When orthorhombic Al3As2Sb(010) surface (Imm2, No. 44) (6.3 Å thick film) is calculated with DFT-PBE, the mean NN distance is 2.511 Å, the slab thickness between the outermost nuclei is 4.627 Å and the minimum distance between any two atoms is 2.475 Å.
When the (111) surface of L12 MnNi3 (Pm-3m) (6.1 Å film) is calculated with DFT-PBEsol, the mean NN distance is 2.451 Å, the slab thickness between the outermost nuclei is 4.155 Å and the minimum distance between any two atoms is 2.445 Å.